Crystal & Space group & Case & Functional & Remark & Result \\
\hline
F-modified Si(100) (16.9 F nm⁻² added to the bare p(2×2) buckled-dimer reconstruction) & - & one impact of a neutral 25 eV Ar atom, perpendicular incidence, aimed 0.1 Å off the highest Si atom, path 1.43 Å from F (0.7 Å above the top) and 1.53 Å from F (0.7 Å above the top), substrate at 0 K, at maximum force on the projectile & RPBE on r²SCAN geometries & not checked against measurements; one trajectory, not a mean & P.E. w.r.t. the resting slab and a non-interacting projectile 14.76 eV \\
HfO2 & Pca21 & N on O's site next to Ta on Hf's site, in its lowest form at each charge & r2SCAN meta-GGA & not checked against measurements & Ω_rel for q = +1 with E_F at the valence-band maximum -1.7 Å3; Ω_rel for q = +1 with E_F at the conduction-band minimum 0.1 Å3 \\
amorphous In-Ga-Zn oxide (In:Ga:Zn = 2:1:3) & - & H atom (of a hydroxyl; nearest O at 1.014 and 1.61 Å; its O has Zn at 2.05 Å (which has 5 O), Zn at 2.09 Å (5 O), In at 2.27 Å (6 O)) at interstitial H (charge -1; as a hydroxyl; nearest metals Zn at 2.2 Å, In at 2.4 Å, In at 2.6 Å, Zn at 2.7 Å and Zn at 2.8 Å) & r2SCAN meta-GGA & such values missed their lab check, which had only other elements; a learned potential made the glass; it may ionize in a larger cell; metals trap two of the electrons, and in HSE06 such forms are almost never as stable as charge +1 & ²H quadrupole coupling C_Q (eQV_zz/h) 0.159 MHz; EFG asymmetry parameter η 0.09 \\
reaction Ir(C2H4)2(Cp)* → Ir(cyclo[CCHCHCHCH])(C2H4)2* + H* on Ir(111) precovered with 5.0 O per nm² & - & 1.61 nm² surface supercell & r²SCAN+rVV10//rev-vdW-DF2 & the same calculation in rev-vdW-DF2 missed its lab check on clean surfaces' barriers; the barrier may be too low, as DFT didn't follow the whole path; no saddle, as the path falls straight to the products & E_a along the proposed path (from the adsorbed reactant) 0.08 eV \\
HCOOH* → HCOO* + H* on Mo(110) precovered with 1.8 CH2CHCHCH2/nm² & - & 1.12 nm² surface supercell & RPBE//rev-vdW-DF2 & not checked against measurements; the layer has a lower arrangement that the search missed & energy change of the surface reaction, each species adsorbed on its own -1.28 eV \\
amorphous 1:3:6 indium-gallium-zinc oxide & - & Zn atom (neighbours O at 1.88, 1.90, 1.92 and 2.21 Å; nearest metal Zn at 2.94 Å; 2.33 Å from the defect) at interstitial H (charge +1; as a hydroxyl; nearest metals Zn at 2.3 Å, Ga at 2.5 Å, Ga at 2.6 Å, Zn at 2.7 Å and Ga at 3.1 Å) & HSE06 on r²SCAN geometries & such values missed their lab check; a learned potential made the glass & nuclear quadrupole coupling constant C_Q of ⁶⁷Zn 38.5 MHz; EFG asymmetry parameter η 0.27 \\
tungsten disulfide & - & primary S recoil, 2H, bonded to 3 W, 150-atom periodic cell, 0 K, lattice optimised with r2SCAN+rVV10, four-index PKA direction [-1 0.04 0.96 0.42], 4° from the closest bond, path 0.2 Å from the W atom lying 2.4 Å ahead, E_R = 17.2 eV (single run) & RPBE on r²SCAN geometries & not checked against measurements & maximum potential energy along the trajectory relative to the perfect crystal 15.17 eV \\
surface reaction SiHCl3* → SiHCl2* + Cl* over CoSi(100) (Co/Si termination) at an iPr-amd coverage of 1.3 per nm² & - & 1.56 nm² cell, iPr-amd: N,N'-diisopropylacetamidinate & RPBE//rev-vdW-DF2 & the saddle is mainly another motion than the bond's breaking; it binds differently on the clean surface; the clean surface's cell may differ in width & ΔΔE_TS (covered − clean, each vs. gas phase) 1.18 eV \\